Hf2 Se3 Te1 (Cm), at 4 GPa | r²SCAN | calculated band gap 0.00 eV
TiNb2Mo3 (Amm2) | HSE | density of states within about 0.2 eV of the Fermi level 0.801 states/eV per atom